| crystal | system | functional | remark | result |
|---|---|---|---|---|
| the aqueous equilibrium [Co(H2O)6]²⁺ + CH3S⁻ ⇌ [Co(CH3S)(H2O)5]⁺ + H2O | ligand, in any protonation state: methanethiolate | ωB97M-V/C-PCM//B3LYP-D4 with no outer waters | the same calculation in ωB97M-V/SMD missed its lab check | base-10 logarithm of the binding constant K at 25 °C 12.6 |
| reaction between neutral C4H13N3 and the [Cu(H2O)4]⁺ cation in water that yields [Cu(C4H13N3)(H2O)]⁺ and releases 3 H2O | ligand, in any protonation state: diethylenetriamine | ωB97M-V/C-PCM//B3LYP-D4 with no outer waters | the same calculation in ωB97M-V/SMD missed its lab check | base-10 logarithm of the binding constant K at 25 °C 18.4 |
| substitution of CH4N2S for H2O in aqueous [Zn(H2O)6]²⁺ to form [Zn(CH4N2S)(H2O)5]²⁺ | ligand, in any protonation state: thiourea | ωB97M-V/C-PCM//B3LYP-D4 with no outer waters | the same calculation in ωB97M-V/SMD missed its lab check | base-10 logarithm of the binding constant K at 25 °C -1.1 |
| substitution of NH3 for H2O in aqueous [Mn(NH3)5(H2O)]²⁺ to form [Mn(NH3)6]²⁺ | - | r2SCAN-D4/SMD//B3LYP-D4 with no outer waters | the same calculation in ωB97M-V/SMD missed its lab check; the method's mean absolute error on like measurements is 8.8 log units | base-10 logarithm of the binding constant K at 25 °C 1.0 |
| aqueous equilibrium [Fe(CN)4(H2O)2]⁻ + CN⁻ ⇌ [Fe(CN)5(H2O)]²⁻ + H2O | ligand, in any protonation state: cyanide | LC-ωPBE-D3(BJ)/SMD//B3LYP-D4 with no outer waters | the same calculation in ωB97M-V/SMD missed its lab check; the method's mean absolute error on like measurements is 8.8 log units | base-10 logarithm of the binding constant K at 25 °C 16.6 |
| the aqueous equilibrium [Au(S2O3)(H2O)]⁻ + S2O3²⁻ ⇌ [Au(S2O3)2]³⁻ + H2O | ligand, in any protonation state: thiosulfate | r2SCAN-D4/SMD//B3LYP-D4 with 12 explicit outer waters | the same calculation in ωB97M-V/SMD missed its lab check; the method's mean absolute error on like measurements is 1.9 log units | base-10 logarithm of the binding constant K at 25 °C 9.9 |
| aqueous equilibrium [Cu(NH3)3]⁺ + NH3 ⇌ [Cu(NH3)4]⁺ | - | r2SCAN-D4/SMD//B3LYP-D4 with no outer waters | the same calculation in ωB97M-V/SMD missed its lab check; the method's mean absolute error on like measurements is 8.8 log units | base-10 logarithm of the binding constant K at 25 °C -1.1 |
| anation of [TiF5(H2O)]⁻ by F⁻ to [TiF6]²⁻ in aqueous media (leaving group H2O) | - | PBE0-D3(BJ)/SMD//B3LYP-D4 with 12 explicit outer waters | the same calculation in ωB97M-V/SMD missed its lab check; the method's mean absolute error on like measurements is 2.2 log units | base-10 logarithm of the binding constant K at 25 °C 1.3 |
| reaction [Cu(H2O)4]⁺ + H2NSO3⁻ ⇌ [Cu(H2NSO3)(H2O)3] + H2O in water | ligand, in any protonation state: sulfamate | PBE0-D3(BJ)/SMD//B3LYP-D4 with 12 explicit outer waters | the same calculation in ωB97M-V/SMD missed its lab check; the method's mean absolute error on like measurements is 2.2 log units | base-10 logarithm of the binding constant K at 25 °C 3.4 |
| the aqueous equilibrium [Ni(H2O)6]²⁺ + C7H6N2 ⇌ [Ni(C7H6N2)(H2O)5]²⁺ + H2O | ligand, in any protonation state: benzimidazole | PBE0-D3(BJ)/SMD//B3LYP-D4 with no outer waters | the same calculation in ωB97M-V/SMD missed its lab check; the method's mean absolute error on like measurements is 8.8 log units | base-10 logarithm of the binding constant K at 25 °C 4.3 |
| solution-phase equilibrium C2H6O7P2²⁻ + [Pb(H2O)6]²⁺ ⇌ [Pb(C2H6O7P2)(H2O)3]⁰ + 3 H2O (solvent: water) | ligand, in any protonation state: 1-hydroxyethane-1,1-diphosphonate | ωB97M-V/SMD//B3LYP-D4 with 12 explicit outer waters | this method missed its lab check; the method's mean absolute error on like measurements is 1.8 log units | base-10 logarithm of the binding constant K at 25 °C 5.6; ΔrG° at 25 °C -31.8 kJ mol⁻¹ |
| ligand exchange reaction [Bi(H2O)8]³⁺ + NO3⁻ → [Bi(NO3)(H2O)7]²⁺ + H2O in water | ligand, in any protonation state: nitrate | ωB97M-V/C-PCM//B3LYP-D4 with no outer waters | the same calculation in ωB97M-V/SMD missed its lab check | base-10 logarithm of the binding constant K at 25 °C 4.6 |
| the aqueous equilibrium [Ba(H2O)9]²⁺ + H3SiO4⁻ ⇌ [Ba(H3SiO4)(H2O)7]⁺ + 2 H2O | ligand, in any protonation state: silicate | r2SCAN-D4/SMD//B3LYP-D4 with no outer waters | the same calculation in ωB97M-V/SMD missed its lab check; the method's mean absolute error on like measurements is 8.8 log units | base-10 logarithm of the binding constant K at 25 °C 5.1 |
| ligand exchange reaction [Au(H2O)4]³⁺ + C2H4NO2⁻ → [Au(C2H5NO2)(OH)(H2O)2]²⁺ + H2O in water | ligand, in any protonation state: glycinate | DLPNO-CCSD(T)/CBS//B3LYP-D4 plus ωB97M-V/SMD solvation with no outer waters | the same calculation in ωB97M-V/SMD missed its lab check; the method's mean absolute error on like measurements is 9.5 log units | base-10 logarithm of the binding constant K at 25 °C 47.0 |
| aqueous equilibrium [Bi(H2O)8]³⁺ + C6H5N3 ⇌ [Bi(C6H5N3)(H2O)8]³⁺ | ligand, in any protonation state: benzotriazole | LC-ωPBE-D3(BJ)/SMD//B3LYP-D4 with no outer waters | the same calculation in ωB97M-V/SMD missed its lab check; the method's mean absolute error on like measurements is 8.8 log units | base-10 logarithm of the binding constant K at 25 °C -2.5 |
| aqueous equilibrium [Au(H2O)2]⁺ + S2O3²⁻ ⇌ [Au(S2O3)(H2O)]⁻ + H2O | ligand, in any protonation state: thiosulfate | ωB97M-V/SMD//B3LYP-D4 with no outer waters | this method missed its lab check; the method's mean absolute error on like measurements is 8.1 log units | base-10 logarithm of the binding constant K at 25 °C 25.1; ΔrG° at 25 °C -143.2 kJ mol⁻¹ |
| the aqueous equilibrium [Cd(H2O)7]²⁺ + H3SiO4⁻ ⇌ [Cd(H3SiO4)(H2O)5]⁺ + 2 H2O | ligand, in any protonation state: silicate | ωB97M-V/SMD//B3LYP-D4 with no outer waters | this method missed its lab check; the method's mean absolute error on like measurements is 8.1 log units | base-10 logarithm of the binding constant K at 25 °C 9.0; ΔrG° at 25 °C -51.5 kJ mol⁻¹ |
| the aqueous equilibrium [Ga(H2O)6]³⁺ + CH2N5⁻ ⇌ [Ga(CH3N5)(OH)(H2O)4]²⁺ + H2O | ligand, in any protonation state: 5-aminotetrazolate | ωB97M-V/SMD//B3LYP-D4 with 12 explicit outer waters | this method missed its lab check; the method's mean absolute error on like measurements is 1.8 log units | base-10 logarithm of the binding constant K at 25 °C 4.3; ΔrG° at 25 °C -24.5 kJ mol⁻¹ |
| the aqueous equilibrium [Ti(H2O)6]³⁺ + F⁻ ⇌ [TiF(H2O)5]²⁺ + H2O | - | r2SCAN-D4/SMD//B3LYP-D4 with no outer waters | the same calculation in ωB97M-V/SMD missed its lab check; the method's mean absolute error on like measurements is 8.8 log units | base-10 logarithm of the binding constant K at 25 °C 29.8 |
| substitution of C3H4N2 for H2O in aqueous [Pt(H2O)4]²⁺ to form [Pt(C3H4N2)(H2O)3]²⁺ | ligand, in any protonation state: pyrazole | DLPNO-CCSD(T)/CBS//B3LYP-D4 plus ωB97M-V/SMD solvation with no outer waters | the same calculation in ωB97M-V/SMD missed its lab check; the method's mean absolute error on like measurements is 9.5 log units | base-10 logarithm of the binding constant K at 25 °C 13.5 |
| solution-phase equilibrium CO3²⁻ + [Zn(H2O)6]²⁺ ⇌ [Zn(HCO3)(OH)(H2O)3]⁰ + 2 H2O (solvent: water) | ligand, in any protonation state: carbonate | PBE0-D3(BJ)/SMD//B3LYP-D4 with no outer waters | the same calculation in ωB97M-V/SMD missed its lab check; the method's mean absolute error on like measurements is 8.8 log units | base-10 logarithm of the binding constant K at 25 °C 16.0 |
| aqueous conversion of [Au(H2O)2]⁺ and C2H8N2 into [Au(C2H9N2)(OH)]⁺ and H2O | ligand, in any protonation state: ethylenediamine | ωB97M-V/SMD//B3LYP-D4 with no outer waters | this method missed its lab check; the method's mean absolute error on like measurements is 8.1 log units | base-10 logarithm of the binding constant K at 25 °C 16.1; ΔrG° at 25 °C -91.8 kJ mol⁻¹ |
| solution-phase equilibrium C7H3NO4²⁻ + [Ni(H2O)6]²⁺ ⇌ [Ni(C7H3NO4)(H2O)3]⁰ + 3 H2O (solvent: water) | ligand, in any protonation state: dipicolinate | LC-ωPBE-D3(BJ)/SMD//B3LYP-D4 with no outer waters | the same calculation in ωB97M-V/SMD missed its lab check; the method's mean absolute error on like measurements is 8.8 log units | base-10 logarithm of the binding constant K at 25 °C 22.0 |
| the aqueous equilibrium [Ir(NH3)(H2O)5]³⁺ + NH3 ⇌ [Ir(NH3)2(H2O)4]³⁺ + H2O | - | r2SCAN-D4/SMD//B3LYP-D4 with no outer waters | the same calculation in ωB97M-V/SMD missed its lab check; the method's mean absolute error on like measurements is 8.8 log units | base-10 logarithm of the binding constant K at 25 °C 15.3 |